[r2SCAN+rVV10] clean (100) surface of TiN, surface Ti atom (bonded to 5 N, and to O of the adsorbate; 0.1 Å below the adsorbate-free surface's top heavy atom; one of 2 alike) beside reacted hexafluoroacetylacetone (enol) (split into C5H2F5O2 (on Ti) and F (on Ti)), adsorbed at a surface density of 0.86 × 10¹⁴ per cm² (remark: other products may be lower): minimum bond distance r_min(Ti–N) = 2.06 angstrom, longest Ti-N bond distance = 2.14 angstrom, Ti–O bond length to the adsorbate = 2.24 angstrom